First-principles data

| crystal | symmetry | case | functional | remark | result |
|---|---|---|---|---|---|
| Ca7SnNb8F48 | Cm | - | r²SCAN | - | ρ_calc 2.86 g/cm^3; ΔE vs. competing phases 45 meV/atom; atomisation energy per atom 5.27 eV atom⁻¹ |
| TaV2C2 | R-3m | neutral Va_C defect | r²SCAN | - | net magnetic moment of the vacancy supercell relative to the pristine supercell 0.00 Bohr magnetons |
| HoHI2 | P63/mmc | - | HSE06 | 4f levels left out | computed band gap 3.65 eV |
| Nb5Ge3C(0001) slab | P63/mcm | - | r²SCAN+rVV10 | - | WF 3.77 eV |
| Zr5TaC6 | C2/m | - | r²SCAN | - | B0 248 GPa |
| CuPb2Bi2 | P4bm | - | r²SCAN | - | G 12 GPa; modulus of elasticity 35 GPa |
| GeSi3O8(010) slab | Cc | - | r²SCAN | - | ionization potential 7.10 eV |
| Ba3PdV4(PO4)8 | C2/m | - | r²SCAN+U | - | formation energy -2.61 eV atom⁻¹ |
| Rb2SrTa2O7 | I4/mmm | - | r²SCAN | - | ρ_calc 6.74 g/cm^3; ΔE vs. competing phases -51 meV/atom; atomisation energy per atom 6.24 eV atom⁻¹ |
| CaPbGeO4 | Pnma | - | PBEsol | - | B0 76 GPa |
| Ba4GeO3 | P21/m | - | r²SCAN | - | total magnetic moment per atom 0.00 Bohr magnetons per atom |
| Mg9Ni6Ga4O21 | P1 | - | HSE06 | - | mean atomic volume 9.5 Å^3/atom |
| TiW2Ga2B4 | Immm | - | r²SCAN | - | formation energy -0.47 eV atom⁻¹ |
| NaLuPt6Ag2B2 | Amm2 | - | r²SCAN | - | mean atomic volume 15.7 Å^3/atom |
| LiBeGa4As5 | I-4 | - | HSEsol | - | formation energy -0.45 eV atom⁻¹ |
| Ra2LaSbO6 | Fm-3m | - | r²SCAN | - | total magnetic moment per atom 0.00 Bohr magnetons per atom |